Computed values

PBE0-D3(BJ)/SMD//B3LYP-D4 run on aqueous Si-Br scission on post-halogen-etch Si (SiH(SiH3)2-Br cluster) with F⁻ as the attacking species, 3 extra explicit H2O, [etchant] = 1 M, associative pathway (remark: this method missed its lab check; the change with temperature is unreliable; rough, as its top isn't a saddle) finished: base-10 logarithm of the per-bond Eyring rate in s⁻¹ at 80 °C and an etchant concentration of 1 mol L⁻¹ = 6.0
ωB97M-V/C-PCM//B3LYP-D4 run on OH⁻-induced splitting of Si(OSiH3)(OH)2-OSiH3 (SiO2 model cluster) at its Si–O bond under aqueous conditions, 3 extra explicit H2O, [etchant] = 1 M, associative pathway (remark: this method missed its lab check; the change with temperature is unreliable) finished: base-10 logarithm of the per-bond Eyring rate in s⁻¹ at 80 °C and an etchant concentration of 1 mol L⁻¹ = 5.0